{"compound": "TiErGe", "space_group": "P4/nmm, tetragonal", "method": "DFT-r2SCAN", "bulk modulus B [GPa]": 96}